Relaxed structures from a DFT study of these cases:
- a Si vacancy with added H near the interface of pseudomorphic Si0.5Ge0.5 on Si(001)
- a Si vacancy near the interface of pseudomorphic Si0.5Ge0.5 on Si(001)

They can include metastable forms and reference structures, such as a clean host or a free molecule. Learned potentials proposed many of the starting structures, and made any amorphous part.

A periodic cell (Ge60HSi179, charge -1), relaxed in r2SCAN:
240
Lattice="12.174 0 0 0 12.174 0 0 0 33.1968" pbc="T T T"
Ge 7.916 0.604 0.694
Si 11.595 1.828 0.679
Si 3.049 3.031 0.735
Si 6.678 4.275 0.68
Ge 10.351 5.481 0.673
Ge 1.839 6.681 0.721
Si 5.471 7.974 0.695
Ge 9.125 9.173 0.706
Ge 0.637 10.323 0.702
Si 4.274 11.581 0.729
Ge 0.025 0.028 2.116
Si 3.652 1.213 2.117
Ge 7.251 2.458 2.115
Ge 10.996 3.635 2.105
Si 2.414 4.823 2.117
Ge 6.074 6.115 2.062
Ge 9.785 7.324 2.135
Si 1.229 8.505 2.128
Si 4.893 9.769 2.103
Si 8.481 10.968 2.131
Si 1.862 0.614 3.522
Si 5.444 1.793 3.523
Ge 9.126 3.044 3.528
Si 0.626 4.26 3.526
Ge 4.228 5.477 3.508
Ge 7.899 6.731 3.534
Si 11.635 7.882 3.523
Ge 3.057 9.15 3.516
Si 6.682 10.364 3.517
Ge 10.319 11.558 3.513
Ge 1.218 2.426 4.949
Ge 4.856 3.617 4.95
Si 0.018 6.064 4.895
Si 3.641 7.304 4.911
Si 7.279 8.561 4.905
Ge 10.986 9.699 4.913
Si 2.458 11 4.913
Si 6.073 12.169 4.907
Ge 9.719 1.21 4.996
Ge 8.49 4.872 4.972
Si 7.843 0.61 6.333
Ge 1.837 6.654 6.322
Ge 5.467 7.898 6.3
Ge 9.115 9.084 6.33
Ge 0.637 10.407 6.344
Si 4.258 11.589 6.286
Si 11.569 1.808 6.38
Si 3.03 3.048 6.372
Si 6.678 4.215 6.361
Ge 10.388 5.471 6.355
Si 7.252 2.405 7.721
Si 10.981 3.615 7.733
Ge 4.837 9.768 7.712
Ge 8.536 10.979 7.73
Si 12.169 0.027 7.79
Ge 3.643 1.203 7.752
Si 2.452 4.839 7.756
Ge 6.07 6.043 7.764
Si 9.709 7.269 7.766
Ge 1.188 8.509 7.752
Si 5.473 1.847 9.149
Ge 9.117 3.002 9.084
Si 7.911 6.68 9.133
Si 10.368 11.534 9.147
Si 1.804 0.602 9.17
Ge 0.619 4.221 9.167
Si 4.232 5.431 9.163
Ge 11.511 7.881 9.198
Ge 3.019 9.139 9.193
Ge 6.687 10.354 9.158
Si 4.822 3.619 10.539
Ge 8.503 4.852 10.525
Ge 6.09 0.045 10.583
Ge 9.718 1.166 10.556
Si 1.245 2.394 10.583
Si 0.016 6.046 10.581
Ge 3.638 7.247 10.597
Ge 7.296 8.481 10.573
Si 10.898 9.737 10.562
Si 2.382 10.982 10.553
Si 7.92 0.592 12.015
Ge 11.578 1.783 11.982
Si 3.04 3.021 11.959
Ge 6.656 4.193 11.956
Ge 10.356 5.447 11.97
Si 1.796 6.619 11.987
Si 5.473 7.865 11.977
Si 9.109 9.161 11.967
Ge 0.56 10.348 11.955
Ge 4.2 11.582 11.962
Si 3.632 1.237 13.364
Si 7.318 2.395 13.384
Si 2.418 4.814 13.363
Ge 6.04 6.045 13.404
Ge 9.681 7.31 13.364
Ge 1.183 8.468 13.365
Ge 4.868 9.706 13.354
Si 8.535 10.953 13.37
Si 12.12 12.134 13.407
Ge 10.922 3.601 13.453
Ge 1.799 0.6 14.74
Ge 5.473 1.806 14.782
Si 9.062 2.977 14.837
Si 0.623 4.241 14.766
Si 4.196 5.423 14.787
Si 7.898 6.615 14.771
Ge 11.499 7.933 14.837
Ge 3.036 9.063 14.803
Ge 6.716 10.35 14.789
Si 10.318 11.528 14.793
Ge 1.183 2.432 16.206
Si 4.85 3.647 16.177
Si 8.503 4.823 16.167
Ge 0.014 6.045 16.191
Si 3.653 7.227 16.184
Ge 7.305 8.429 16.169
Si 10.876 9.765 16.244
Ge 2.398 10.942 16.201
Si 6.051 12.155 16.211
Ge 9.625 1.108 16.273
Si 6.683 4.234 17.544
Si 10.335 5.404 17.54
Si 5.443 7.902 17.548
Si 11.512 1.773 17.594
Si 3.057 3.032 17.572
Si 1.852 6.695 17.578
Si 9.073 9.087 17.631
Si 0.547 10.334 17.581
Si 4.254 11.521 17.564
Si 7.786 0.381 17.745
Si 3.623 1.186 18.917
Si 7.272 2.381 18.914
Si 10.938 3.614 18.932
Si 2.456 4.867 18.929
Si 6.119 6.091 18.903
Si 9.802 7.245 18.887
Si 1.299 8.552 18.926
Si 5.164 9.819 18.886
Si 12.056 12.118 18.962
Si 8.095 10.549 19.227
Si 3.22 9.22 20.196
Si 1.769 0.597 20.271
Si 5.427 1.88 20.289
Si 9.101 3.02 20.279
Si 0.611 4.259 20.268
Si 4.286 5.521 20.273
Si 7.965 6.72 20.256
Si 11.62 7.919 20.262
Si 10.154 11.457 20.276
H 6.346 11.143 20.922
Si 7.512 8.751 21.369
Si 9.721 1.184 21.623
Si 1.215 2.439 21.632
Si 4.866 3.708 21.645
Si 8.541 4.882 21.619
Si 0.043 6.101 21.627
Si 3.723 7.39 21.589
Si 11.002 9.74 21.643
Si 2.483 10.973 21.61
Si 6.035 0.16 21.752
Si 5.626 8.079 22.809
Si 7.925 0.659 23.039
Si 11.557 1.827 22.976
Si 3.04 3.08 22.992
Si 6.715 4.309 22.989
Si 10.376 5.495 22.98
Si 1.887 6.745 22.96
Si 9.177 9.126 22.981
Si 0.659 10.364 22.971
Si 4.227 11.637 23.044
Si 0.021 0.012 24.338
Si 10.973 3.667 24.341
Si 2.459 4.92 24.337
Si 6.138 6.212 24.259
Si 1.25 8.544 24.34
Si 4.914 9.774 24.306
Si 8.545 10.963 24.34
Si 3.636 1.28 24.387
Si 7.321 2.493 24.377
Si 9.773 7.316 24.354
Si 1.82 0.647 25.726
Si 5.491 1.867 25.72
Si 9.155 3.08 25.725
Si 0.628 4.297 25.698
Si 4.313 5.548 25.652
Si 7.936 6.726 25.698
Si 11.597 7.934 25.707
Si 3.088 9.152 25.68
Si 6.716 10.374 25.701
Si 10.366 11.582 25.702
Si 4.897 3.714 27.048
Si 2.462 10.978 27.049
Si 6.104 0.026 27.064
Si 9.759 1.238 27.069
Si 1.225 2.477 27.076
Si 8.536 4.903 27.076
Si 0.019 6.113 27.074
Si 3.675 7.331 27.054
Si 7.323 8.547 27.064
Si 10.976 9.759 27.068
Si 7.927 0.63 28.428
Si 11.58 1.855 28.437
Si 3.068 3.088 28.415
Si 6.713 4.285 28.436
Si 10.363 5.507 28.436
Si 1.851 6.72 28.427
Si 5.495 7.929 28.422
Si 9.145 9.154 28.431
Si 0.637 10.371 28.417
Si 4.277 11.589 28.422
Si 0.03 0.022 29.786
Si 3.667 1.248 29.777
Si 7.311 2.449 29.797
Si 10.966 3.675 29.799
Si 2.454 4.897 29.794
Si 6.093 6.105 29.795
Si 9.744 7.326 29.797
Si 1.235 8.549 29.786
Si 4.882 9.755 29.778
Si 8.533 10.98 29.794
Si 11.577 7.936 31.142
Si 6.697 10.364 31.147
Si 10.372 11.588 31.142
Si 1.853 0.628 31.157
Si 5.477 1.843 31.16
Si 9.139 3.055 31.156
Si 0.631 4.272 31.152
Si 4.274 5.496 31.17
Si 7.912 6.713 31.159
Si 3.063 9.149 31.151
Si 6.064 0.003 32.512
Si 9.775 1.233 32.516
Si 1.243 2.448 32.529
Si 4.854 3.659 32.538
Si 8.491 4.868 32.508
Si 0.014 6.105 32.487
Si 3.676 7.332 32.522
Si 7.286 8.537 32.514
Si 10.966 9.761 32.496
Si 2.482 10.974 32.522

A periodic cell (Ge60HSi179, charge -1), relaxed in r2SCAN:
240
Lattice="12.174 0 0 0 12.174 0 0 0 33.1968" pbc="T T T"
Ge 7.918 0.596 0.696
Si 11.599 1.82 0.681
Si 3.054 3.022 0.737
Si 6.685 4.264 0.675
Ge 10.353 5.473 0.671
Ge 1.841 6.671 0.721
Si 5.473 7.964 0.693
Ge 9.125 9.163 0.705
Ge 0.635 10.311 0.708
Si 4.276 11.571 0.733
Ge 0.027 0.022 2.118
Si 3.655 1.207 2.119
Ge 7.254 2.452 2.114
Ge 10.997 3.629 2.105
Si 2.417 4.817 2.118
Ge 6.078 6.107 2.058
Ge 9.787 7.317 2.134
Si 1.23 8.496 2.131
Si 4.895 9.761 2.103
Si 8.483 10.961 2.131
Si 1.862 0.616 3.522
Si 5.445 1.794 3.525
Ge 9.125 3.046 3.528
Si 0.625 4.261 3.526
Ge 4.23 5.478 3.506
Ge 7.897 6.733 3.532
Si 11.633 7.882 3.524
Ge 3.056 9.15 3.516
Si 6.681 10.365 3.517
Ge 10.317 11.56 3.513
Si 6.073 0 4.908
Ge 1.217 2.43 4.949
Si 0.016 6.067 4.895
Si 3.641 7.307 4.909
Si 7.278 8.565 4.904
Ge 10.985 9.703 4.911
Si 2.459 11.004 4.912
Ge 9.717 1.214 4.996
Ge 4.855 3.621 4.95
Ge 8.487 4.876 4.971
Si 7.84 0.622 6.334
Ge 1.834 6.664 6.319
Ge 5.464 7.91 6.299
Ge 9.112 9.097 6.328
Ge 0.634 10.419 6.34
Si 4.256 11.6 6.287
Si 11.566 1.821 6.378
Si 3.027 3.059 6.372
Si 6.673 4.227 6.363
Ge 10.383 5.484 6.353
Si 7.248 2.42 7.724
Si 10.975 3.631 7.73
Ge 1.187 8.524 7.746
Ge 4.835 9.781 7.712
Ge 8.533 10.993 7.729
Si 12.166 0.041 7.785
Ge 3.641 1.218 7.754
Si 2.448 4.853 7.755
Ge 6.064 6.059 7.765
Si 9.705 7.286 7.763
Ge 9.112 3.025 9.085
Si 7.905 6.704 9.13
Si 10.364 11.557 9.144
Si 1.798 0.622 9.167
Si 5.468 1.871 9.152
Ge 0.609 4.244 9.163
Si 4.222 5.454 9.164
Ge 11.507 7.907 9.191
Ge 3.014 9.158 9.19
Ge 6.682 10.376 9.158
Si 4.813 3.648 10.542
Ge 8.499 4.881 10.523
Si 2.376 11.003 10.549
Ge 6.086 0.069 10.585
Ge 9.716 1.189 10.555
Si 1.234 2.417 10.575
Si 0.011 6.077 10.573
Ge 3.627 7.272 10.601
Ge 7.291 8.505 10.573
Si 10.894 9.762 10.558
Si 7.915 0.626 12.015
Ge 11.573 1.808 11.984
Si 3.019 3.056 11.952
Ge 6.649 4.235 11.955
Ge 10.352 5.489 11.962
Si 1.779 6.655 11.992
Si 5.463 7.897 11.976
Si 9.104 9.195 11.963
Ge 0.555 10.374 11.953
Ge 4.19 11.611 11.959
Si 3.609 1.272 13.349
Si 7.311 2.437 13.374
Ge 10.925 3.646 13.435
Si 2.399 4.848 13.362
Ge 6.035 6.088 13.412
Ge 9.677 7.352 13.364
Ge 1.159 8.502 13.38
Ge 4.857 9.738 13.353
Si 8.531 10.987 13.369
Si 12.119 12.157 13.409
Ge 1.796 0.625 14.746
Ge 5.448 1.856 14.751
Si 9.062 3.05 14.809
Si 0.607 4.28 14.775
Si 4.181 5.455 14.779
Si 7.895 6.679 14.777
Ge 3.024 9.092 14.804
Ge 6.705 10.389 14.783
Si 10.316 11.554 14.795
Ge 11.469 7.985 14.866
Si 6.028 0.04 16.168
Ge 9.662 1.193 16.214
Ge 1.187 2.466 16.206
Si 4.839 3.684 16.168
Si 8.499 4.886 16.158
Ge 12.159 6.085 16.203
Si 3.63 7.248 16.178
Ge 7.301 8.491 16.191
Ge 2.397 10.964 16.214
Si 10.82 9.811 16.298
Si 6.669 4.314 17.518
Si 5.42 7.922 17.534
Si 7.783 0.593 17.617
Si 11.514 1.825 17.594
Si 3.062 3.05 17.573
Si 10.295 5.49 17.566
Si 1.837 6.71 17.579
Si 0.536 10.36 17.593
Si 4.273 11.551 17.563
Si 8.963 9.256 17.73
Si 3.649 1.206 18.918
Si 7.26 2.496 18.885
Si 10.924 3.669 18.931
Si 2.448 4.878 18.927
Si 6.084 6.123 18.902
Si 9.738 7.355 18.918
Si 1.295 8.562 18.931
Si 5.174 9.823 18.868
Si 12.049 12.155 18.963
Si 7.936 10.995 19.189
Si 3.238 9.196 20.202
Si 1.789 0.593 20.261
Si 5.491 1.831 20.28
Si 9.109 3.023 20.279
Si 0.61 4.263 20.271
Si 4.283 5.486 20.28
Si 7.937 6.665 20.276
Si 11.606 7.931 20.268
Si 10.12 11.529 20.271
H 6.902 9.542 20.957
Si 6.359 12.113 21.388
Si 1.241 2.435 21.624
Si 4.891 3.658 21.634
Si 8.537 4.848 21.638
Si 0.019 6.096 21.63
Si 3.694 7.338 21.608
Si 10.954 9.757 21.612
Si 2.517 10.958 21.593
Si 9.758 1.217 21.654
Si 7.362 8.381 21.757
Si 4.452 11.544 22.822
Si 0.655 10.353 22.943
Si 7.928 0.628 22.991
Si 11.598 1.829 22.985
Si 3.076 3.032 22.982
Si 6.716 4.247 23.005
Si 10.371 5.473 22.991
Si 1.863 6.706 22.968
Si 5.489 7.852 23.047
Si 9.188 9.108 23.035
Si 3.75 1.167 24.264
Si 2.465 4.868 24.336
Si 1.24 8.528 24.328
Si 4.916 9.753 24.308
Si 8.548 10.964 24.343
Si 0.044 12.166 24.328
Si 7.336 2.432 24.369
Si 10.985 3.649 24.352
Si 6.105 6.044 24.394
Si 9.78 7.284 24.383
Si 1.899 0.594 25.653
Si 5.503 1.815 25.702
Si 9.163 3.043 25.719
Si 0.641 4.264 25.703
Si 4.273 5.453 25.731
Si 7.942 6.681 25.73
Si 11.609 7.907 25.721
Si 3.079 9.145 25.674
Si 6.726 10.341 25.702
Si 10.384 11.562 25.696
Si 1.268 2.421 27.036
Si 2.465 10.957 27.05
Si 9.773 1.209 27.069
Si 4.887 3.627 27.081
Si 8.552 4.858 27.09
Si 0.036 6.082 27.081
Si 3.674 7.311 27.051
Si 7.326 8.517 27.072
Si 10.982 9.739 27.069
Si 6.112 12.165 27.064
Si 7.936 0.602 28.426
Si 11.611 1.82 28.413
Si 3.063 3.033 28.437
Si 6.716 4.245 28.438
Si 10.378 5.475 28.442
Si 1.858 6.703 28.434
Si 5.495 7.904 28.423
Si 9.151 9.13 28.432
Si 0.64 10.354 28.419
Si 4.283 11.56 28.424
Si 0.035 0.001 29.789
Si 3.668 1.206 29.795
Si 7.321 2.418 29.801
Si 10.992 3.64 29.789
Si 2.462 4.87 29.792
Si 6.096 6.075 29.789
Si 9.752 7.301 29.796
Si 1.239 8.532 29.79
Si 4.885 9.729 29.781
Si 8.539 10.956 29.796
Si 9.155 3.031 31.148
Si 11.58 7.92 31.144
Si 6.701 10.345 31.148
Si 10.375 11.572 31.143
Si 1.853 0.601 31.171
Si 5.483 1.821 31.164
Si 0.64 4.254 31.154
Si 4.278 5.475 31.169
Si 7.915 6.692 31.153
Si 3.066 9.132 31.155
Si 9.78 1.217 32.518
Si 1.25 2.433 32.533
Si 4.86 3.642 32.538
Si 8.501 4.85 32.499
Si 0.018 6.09 32.486
Si 3.679 7.314 32.521
Si 7.289 8.519 32.511
Si 10.968 9.746 32.498
Si 2.483 10.953 32.532
Si 6.068 12.159 32.516

A periodic cell (Ge60HSi179, net moment 1 μB), relaxed in r2SCAN:
240
Lattice="12.174 0 0 0 12.174 0 0 0 33.1968" pbc="T T T"
Ge 7.909 0.594 0.701
Si 11.589 1.817 0.686
Si 3.045 3.021 0.742
Si 6.675 4.264 0.683
Ge 10.344 5.471 0.678
Ge 1.833 6.67 0.726
Si 5.465 7.963 0.698
Ge 9.116 9.162 0.71
Ge 0.626 10.309 0.711
Si 4.267 11.569 0.736
Ge 0.024 0.021 2.12
Si 3.653 1.206 2.121
Ge 7.251 2.452 2.117
Ge 10.995 3.628 2.108
Si 2.414 4.817 2.12
Ge 6.074 6.109 2.062
Ge 9.784 7.317 2.137
Si 1.227 8.496 2.133
Si 4.892 9.761 2.105
Si 8.48 10.961 2.134
Si 1.862 0.615 3.521
Si 5.445 1.793 3.524
Ge 9.125 3.044 3.528
Si 0.624 4.26 3.526
Ge 4.229 5.477 3.507
Ge 7.897 6.732 3.533
Si 11.633 7.882 3.525
Ge 3.055 9.15 3.515
Si 6.681 10.364 3.517
Ge 10.317 11.559 3.514
Si 6.079 0 4.906
Ge 1.222 2.43 4.946
Ge 4.861 3.621 4.947
Si 0.021 6.068 4.892
Si 3.645 7.308 4.906
Si 7.284 8.566 4.902
Ge 10.991 9.705 4.91
Si 2.464 11.005 4.909
Ge 9.723 1.214 4.994
Ge 8.494 4.876 4.968
Si 7.848 0.621 6.33
Ge 10.39 5.483 6.348
Ge 1.841 6.665 6.313
Ge 5.471 7.909 6.293
Ge 9.12 9.097 6.325
Ge 0.642 10.423 6.336
Si 4.263 11.599 6.281
Si 11.574 1.821 6.375
Si 3.035 3.059 6.365
Si 6.683 4.225 6.356
Ge 3.653 1.219 7.745
Si 7.261 2.419 7.718
Si 10.988 3.632 7.723
Si 2.46 4.855 7.745
Ge 1.201 8.528 7.736
Ge 4.849 9.781 7.703
Ge 8.548 10.994 7.725
Si 0.006 0.045 7.783
Ge 6.079 6.058 7.753
Si 9.719 7.287 7.756
Si 5.479 1.869 9.143
Ge 9.127 3.022 9.076
Si 4.24 5.452 9.148
Si 7.92 6.703 9.118
Ge 6.697 10.375 9.148
Si 10.38 11.557 9.139
Si 1.816 0.628 9.161
Ge 0.625 4.246 9.151
Ge 11.526 7.91 9.18
Ge 3.03 9.159 9.177
Ge 9.738 1.191 10.548
Si 4.828 3.647 10.528
Ge 8.516 4.881 10.507
Si 10.916 9.762 10.55
Si 2.399 11.005 10.534
Ge 6.105 0.07 10.572
Si 1.258 2.428 10.568
Si 0.037 6.082 10.558
Ge 3.654 7.271 10.579
Ge 7.311 8.505 10.56
Ge 6.665 4.232 11.933
Ge 10.375 5.493 11.935
Si 9.125 9.191 11.95
Ge 0.583 10.374 11.937
Ge 4.21 11.614 11.945
Si 7.935 0.627 12.001
Ge 11.601 1.815 11.971
Si 3.042 3.068 11.952
Si 1.816 6.648 11.971
Si 5.486 7.894 11.96
Si 3.633 1.276 13.336
Ge 9.701 7.344 13.344
Ge 1.208 8.496 13.345
Ge 4.882 9.738 13.331
Si 8.557 10.987 13.348
Si 7.334 2.442 13.355
Ge 10.955 3.662 13.411
Si 2.434 4.864 13.371
Ge 6.054 6.08 13.39
Si 12.158 12.161 13.389
Ge 1.828 0.629 14.745
Ge 5.468 1.873 14.731
Si 7.915 6.652 14.749
Si 9.091 3.067 14.775
Si 0.632 4.285 14.765
Si 4.22 5.478 14.795
Ge 11.528 7.957 14.811
Ge 3.06 9.093 14.792
Ge 6.729 10.39 14.758
Si 10.351 11.56 14.759
Si 6.059 0.053 16.132
Ge 7.331 8.475 16.137
Ge 9.706 1.213 16.158
Ge 1.203 2.469 16.195
Si 4.859 3.688 16.167
Si 8.517 4.875 16.155
Ge 0.02 6.087 16.198
Si 3.677 7.286 16.204
Si 10.926 9.795 16.205
Ge 2.439 10.96 16.205
Si 7.837 0.599 17.544
Si 6.688 4.29 17.526
Si 11.527 1.824 17.579
Si 3.067 3.068 17.563
Si 10.323 5.473 17.555
Si 1.87 6.722 17.584
Si 5.504 7.95 17.569
Si 9.101 9.158 17.575
Si 0.577 10.359 17.582
Si 4.313 11.596 17.555
Si 3.618 1.221 18.91
Si 7.269 2.449 18.891
Si 10.93 3.654 18.927
Si 2.453 4.884 18.932
Si 6.109 6.112 18.914
Si 9.779 7.33 18.91
Si 1.33 8.574 18.933
Si 5.196 9.888 18.891
Si 8.158 10.879 18.894
Si 12.045 12.145 18.938
Si 3.259 9.222 20.249
Si 1.763 0.594 20.263
Si 5.448 1.842 20.27
Si 9.1 3.026 20.275
Si 0.606 4.263 20.27
Si 4.285 5.5 20.285
Si 7.951 6.69 20.278
Si 11.631 7.929 20.271
Si 10.116 11.492 20.252
H 6.958 9.626 20.999
Si 6.063 0.056 21.64
Si 9.701 1.189 21.626
Si 1.205 2.43 21.628
Si 4.867 3.667 21.643
Si 8.527 4.857 21.64
Si 0.014 6.09 21.636
Si 3.69 7.341 21.625
Si 10.927 9.732 21.619
Si 2.454 10.965 21.62
Si 7.353 8.414 21.759
Si 7.896 0.589 22.999
Si 11.549 1.806 22.976
Si 3.039 3.037 22.989
Si 6.7 4.248 23.006
Si 10.36 5.467 22.996
Si 1.848 6.71 22.978
Si 0.605 10.346 22.962
Si 4.268 11.569 22.99
Si 5.481 7.87 23.054
Si 9.174 9.089 23.056
Si 10.957 3.634 24.349
Si 2.441 4.872 24.345
Si 1.214 8.524 24.341
Si 0.002 12.165 24.342
Si 3.654 1.218 24.359
Si 7.305 2.421 24.367
Si 6.088 6.05 24.398
Si 9.767 7.268 24.398
Si 4.876 9.738 24.357
Si 8.522 10.94 24.363
Si 1.823 0.607 25.712
Si 5.477 1.819 25.723
Si 9.135 3.034 25.722
Si 0.612 4.257 25.706
Si 4.254 5.454 25.736
Si 7.922 6.675 25.74
Si 11.588 7.901 25.737
Si 3.041 9.132 25.707
Si 6.697 10.338 25.725
Si 10.352 11.559 25.715
Si 9.746 1.21 27.083
Si 1.22 2.435 27.075
Si 4.869 3.634 27.095
Si 8.528 4.851 27.097
Si 0.013 6.074 27.09
Si 3.647 7.3 27.071
Si 7.306 8.511 27.085
Si 10.959 9.734 27.082
Si 2.434 10.955 27.072
Si 6.088 12.166 27.081
Si 7.913 0.602 28.44
Si 11.573 1.825 28.441
Si 3.042 3.033 28.448
Si 10.355 5.47 28.449
Si 1.834 6.691 28.448
Si 5.474 7.9 28.434
Si 9.13 9.126 28.444
Si 0.613 10.349 28.437
Si 4.259 11.559 28.436
Si 6.698 4.245 28.452
Si 0.014 0 29.802
Si 3.65 1.207 29.805
Si 7.302 2.419 29.813
Si 10.965 3.645 29.81
Si 2.445 4.866 29.808
Si 6.081 6.076 29.802
Si 9.735 7.298 29.804
Si 1.22 8.526 29.8
Si 4.868 9.728 29.789
Si 8.521 10.955 29.805
Si 1.837 0.6 31.178
Si 5.467 1.82 31.173
Si 9.133 3.032 31.165
Si 0.623 4.25 31.165
Si 4.264 5.473 31.179
Si 7.901 6.692 31.162
Si 11.563 7.915 31.152
Si 3.05 9.128 31.162
Si 6.685 10.344 31.155
Si 10.357 11.57 31.153
Si 9.768 1.217 32.526
Si 1.238 2.43 32.541
Si 4.85 3.642 32.546
Si 8.488 4.852 32.511
Si 0.008 6.088 32.495
Si 3.669 7.314 32.528
Si 7.279 8.52 32.517
Si 10.957 9.744 32.504
Si 2.473 10.952 32.536
Si 6.057 12.158 32.521
